Simulation summary

hybrid DFT (HSE06) run on ZrAgSn [I4mm] finished: volume = 21.0 Å³ per atom
DFT (LDA) run on silicon ditelluride [Ibam], biaxially strained by +1.5% in the (001) plane, cell otherwise fixed finished: strain energy per atom = 1.075 meV per atom, mean in-plane stress σ_∥ (positive = tensile) = 0.454 GPa
PET-OMAD-S (machine-learned potential) run on GaB2N2P [I-4m2] (remark: without LO-TO splitting) finished: highest phonon wavenumber at q = 0 (without LO–TO splitting) = 862 1/cm
DFT (PBEsol) run on NaAgGa2Te4 [I-4], -0.75% biaxial strain in the (001) plane finished: volume = 31.6 Å³ per atom
DFT (LDA) run on P3Cl [Cmc21] finished: lowest zone-center optical phonon frequency (negative if imaginary) = -116.5 1/cm
r2SCAN+D3(BJ) run on SiGeN2O [P21] finished: relative permittivity ε_r (electronic contribution, averaged over directions) = 3.484, zero-frequency electronic refractive index (directional average) = 1.867
DFT (LDA) run on antiperovskite Sr3SnO [Pm-3m] finished: volume = 25.4 Å³ per atom
rVV10 run on Ti3S3Se2Te [P3m1] finished: density of states within about 0.2 eV of the Fermi energy = 0.366 states/eV per atom, VRH shear modulus G = 22.24 GPa, modulus of elasticity (Hill average) = 55.92 GPa, second-order elastic constant C11 = 108.7 GPa, second-order elastic constant C12 = 27.84 GPa, second-order elastic constant C13 = 15.18 GPa